First-principles data

With r2SCAN+rVV10, we obtain for I4/mmm In(001) on Pmc21 InGaN2(010) [wurtzite (10-10)] (remark: this method failed a lab check: work of separation) an ideal work of separation of 1.60 J/m².

With r2SCAN+rVV10, we obtain for orthorhombic Ru5Si3(110) on top of cubic InSb(110) (remark: this method failed a lab check: work of separation) an ideal work of separation of 2.39 J/m².

With r2SCAN+rVV10, we obtain for P42/mnm IrO2(100) on Fm-3m Li2Te(111), fit 3 (remark: this method failed a lab check: work of separation) an ideal work of separation of 1.81 J/m².

Calculations on Pm-3m TbZn(111) on R-3m Bi(0001) with r2SCAN+rVV10 yield an ideal work of separation of 1.85 J/m², a shortest interatomic distance across the interface of 3.03 Å and a work function difference (TbZn minus Bi) of -1.37 eV.

Calculations on cubic KBr(100) on top of tetragonal Na4OI2(001) with r2SCAN+rVV10 yield an ideal work of separation of 0.335 J/m², a shortest interatomic distance across the interface of 3.22 Å and an interfacial dipole shift of -0.673 eV.

Calculations on orthorhombic Pd3S(110) on top of tetragonal BaSrTi2O6(100) [perovskite (110)] with r2SCAN+rVV10 (remark: this method failed a lab check: work of separation) yield an ideal work of separation of 1.00 J/m².

Calculations on hexagonal BeO(11-20) on top of orthorhombic KO(111) with r2SCAN+rVV10 yield an ideal work of separation of 0.216 J/m², a shortest interatomic distance across the interface of 2.96 Å and an interfacial dipole shift of 0.524 eV.

With r2SCAN+rVV10, we obtain for rhombohedral Bi2Se3(0001) on top of orthorhombic Ag2GeS3(100) an ideal work of separation of 0.259 J/m², a shortest interatomic distance across the interface of 3.28 Å and an interfacial dipole shift of -0.175 eV.